Computed values

Crystal  Symmetry  System  Theory  Remark  Result
monoclinic Zn₄Cd₃O₇  Cm  V_Cd× (site 1 of 3), 28-atom cell  HSE06  doubtful  calculated largest E_g near the Fermi energy 0.543 eV
monoclinic Si₃Ge₂Sn  Pm  Sn_Si× (site 3 of 6), 24-atom cell  rMS-RPBEl  -  calculated largest E_g near the Fermi energy 0.204 eV; calculated energy gap between occupied and unoccupied states 0.204 eV